Calculated properties

h-BN, carbon-vacancy pair (C_B–V_N), expt. lattice, q = 0, sym. Cs
functional: RPBE
mean C–N distance (defect C to 2 N neighbours): 1.391 angstrom